Simulation summary

4H-SiC (P63mc), B on C's site next to Ga on Si's site, in its lowest form at each charge; DD-r²SCAN (remark: not checked against measurements); P_min (q = -1, EF at VBM), lowest principal value of the elastic dipole tensor Pij (P > 0 for expansion) 6.5 eV; intermediate principal value of the elastic dipole tensor (positive = expansive) for charge state -1, Fermi level at the VBM 14.3 eV; most positive principal value of the elastic dipole tensor for charge state -1, Fermi level pinned at the VBM (positive for an expansive defect) 18.9 eV
β-Mo2N, clean (001) surface, ordered monolayer of the thiol C18H38S (R-SH → RS* + ½ H2, R = octadecyl), 5.54 molecules/nm², 1 per cell; r²SCAN+rVV10 on rev-vdW-DF2 geometries (remark: not checked against measurements; r2SCAN+rVV10's magnetism here may be an artefact; the uncoated surface has a lower, rebuilt form); grafting energy per molecule from the vapour onto the ungrafted surface (favourable when negative) -3.54 eV
wurtzite ZnO(10-10) fluorinated to 11.9 F/nm², surface O atom (bonded to 3 Zn; 2.7 Å below the adsorbate-free surface's top heavy atom) beside reacted GaMe3 (split into C2H6Ga (on F and O) and CH3 (on Zn)), coverage 0.75 × 10¹⁴ cm⁻²; r²SCAN ΔSCF on r²SCAN+rVV10 geometries (remark: its lab check passed, but had no case like this; the surface is metastable, as it has a lower form; other products may be lower); BE(O 1s) relative to E_vac of the surface prior to adsorption (single-line experimental calibration) 536.15 eV; O 1s binding energy shift relative to the substrate peak -1.02 eV; initial-state term of ΔEB(O 1s) relative to the substrate line -1.21 eV; core-hole screening contribution to the O 1s BE shift relative to the substrate signal 0.19 eV
elementary step CH3OH(ad) → CH2OH(ad) + H(ad) on acac-modified Mo(110) (ligand density 2.3 nm⁻²), 1.75 nm² cell, acac: acetylacetonate; harmonic transition-state theory on RPBE//rev-vdW-DF2 (remark: the layer has a lower arrangement that the search missed; the barrier may be too high, as the path starts above the reactants' lowest state); log10 of the forward rate constant in s⁻¹ at 200 °C 1.5; log10 of the forward rate constant in s⁻¹ at 300 °C 3.5; log10 of the forward rate constant in s⁻¹ at 400 °C 4.9; log10 of the backward rate constant in site⁻¹ s⁻¹ at 300 °C and unit coverages 4.1
interstitial O near the monoclinic HfO2(001)/amorphous SiO2 interface, 6.3 Å into the monoclinic HfO2 from interface 1, bonded to 3 Hf + 1 O at charge +2, bonded to 3 Hf at charge -2; DFT-HSE06 (remark: one site in one model; this method missed its lab check; includes rebonding); 1D configuration coordinate offset ΔQ, charge states +2/0 9.9 amu^½ Å
(101)-oriented alpha-cristobalite SiO2 with 4.9 Q3 Si-OH surface sites per nm², band of the O-H stretch of OH bonded to Si (one mode per cell) at the reacting site after the step O-H* + SiH2I2 → O-SiH2I* + HI, supercell cross-section 1.6 nm²; DFT-PBEsol (remark: such values missed their lab check in r2SCAN+rVV10; the product may have lower forms); band position (harmonic approximation) 3735 1/cm
diamond cubic Si (Fd-3m), Mo on Si's site, charge -1, 1 unpaired electron; DFT-r2SCAN; distance of the molybdenum atom from its nominal lattice position 0.00 angstrom
sapphire (aluminum(III) oxide), zinc–hafnium defect pair (Zn(Al)–Hf(Al)), charge -1, spin 1/2, about C1 symmetry, nucleus: Hf with 6 O at 1.96 to 2.20 Å, part of the defect and with the most spin; DD-PBE0 on HSE06 geometries; spin-up minus spin-down electron count in the atom's Voronoi cell 0.661 electrons
aqueous oxidation of a corner SiF-Si linkage in an H-terminated 10-atom Si cluster that represents the (111) surface, by H2O2 in the presence of HCl, 3 additional explicit water molecules, 1 M preassociated etchant, stepwise oxidation; LC-ωPBE-D3(BJ)/SMD//B3LYP-D4 (remark: this method missed its lab check; the change with temperature is unreliable); log₁₀(k_TST/s⁻¹) per bond (80 °C, [preassociated etchant] = 1 M) -6.1
a regular Si-Si bond with added H near the interface of SiO2 on relaxed Si0.5Ge0.5(001), 0.7 Å into the Si0.5Ge0.5 from interface 2; DFT-r2SCAN (remark: one site in one model; not checked against measurements); E_bind of H (isolated-atom reference, positive = stable against loss of the atom), same charge 0 with and without the atom 1.34 eV; hydrogen binding energy referenced to the free atom (Fermi energy at the Si0.5Ge0.5 valence-band maximum, positive if favourable) 1.64 eV; H removal energy referenced to the free atom at EF = (Ec + Ev)/2 of Si0.5Ge0.5 (positive if bound) 1.34 eV
deprotonation of [Ta(H2PO4)2(OH)3(H2O)] in water to give [Ta(HPO4)(H2PO4)(OH)3]⁻, H2O and H⁺, ligand, in any protonation state: phosphate; LC-ωPBE-D3(BJ)/SMD//B3LYP-D4 with no outer waters and a literature proton hydration energy (remark: the same calculation in ωB97M-V/SMD missed its lab check; the method's mean absolute error on like measurements is 4.1 log units); negative base-10 logarithm of the acid dissociation constant at 25 °C 2.1
Ge(110), with one H on each top Ge atom, etch step (*Ge)(*GeH)2GeCl + H2O(g) → (*Ge)(*GeH)GeCl(OH) + *GeH2 (H2O breaking the Ge-Ge chain bond), 1.36 nm² cell; RPBE//r²SCAN+rVV10 (remark: r2SCAN+rVV10 missed its lab check on barriers); activation energy Ea with respect to the adsorbed reactant state 2.80 eV; transition state energy ETS referenced to the free reactants 2.76 eV; activation energy of the reverse reaction 0.91 eV